DFT results

With HSE06, we obtain for an O vacancy with added 2 F near the interface of amorphous HfO2 on amorphous In3GaZn2O8 (0.1 Å into the amorphous HfO2 from interface 1) (remark: one site in one model) a net spin moment (charge state +1) of 1 μB and a largest Hirshfeld spin of one atom, on O (charge state +1) of 0.82 μB.
Calculations on near-interfacial oxygen vacancy in the SiO2/Si(001) system (0.0 Å into the Si from interface 1, total charge 0, reaction: Si-Si + H2 → Si-H + H-Si) with r²SCAN+rVV10 (remark: one path at one site in one model; the reactants have a lower arrangement; the products have a lower arrangement; not checked against measurements) yield a reaction energy (final less initial state) of -0.22 eV.